First-principles data

CuPtS₂Sb (No. 156) | HSE06+D3 | net magnetic moment μ 0.0 Bohr magnetons per atom
disodium dimolybdate (Na₂Mo₂O₇) (No. 2), neutral oxygen monovacancy (V(O)), under oxygen-rich conditions | r²SCAN | formation enthalpy 3.8 eV
Ta5Ge3 (I4/mcm), (211) surface | r²SCAN | E_vac − EF 4.3 eV
CuGaS₄Zn₂ (No. 8), (11-1) facet | r²SCAN | specific surface energy 0.5 J m-2
AlCuHg₂Te₄ (No. 82) | the study of doping limits (r2SCAN+rVV10, against HSE06's band edges) | CBM energy minus n-type Fermi-level pinning energy 0.35 eV | p-type Fermi level limit above Ev 0.04 eV | higher of the two doping limits, each measured into the gap from its band edge 0.35 eV
La2Mo2O9 (P1) | r²SCAN | volume 14 Å³/atom
Al₂GaInO₆ (No. 12) | r2SCAN+rVV10 | bulk modulus K 150 GPa
KWN2 (I-42d) | r²SCAN | volume 18 Å³/atom
spinel cobalt rhodium oxide | r2SCAN+U | calculated Eg^dir 1.28 eV
Mn₂NiS₄ (No. 74), (011) facet | r²SCAN | specific surface energy 0.8 J m-2
AgCd₂InS₂Se₂ (No. 8) | r2SCAN+rVV10 | formation enthalpy -0.6 eV atom⁻¹
P₂S₈Zn₃ (No. 119) | r²SCAN | formation enthalpy -0.5 eV atom⁻¹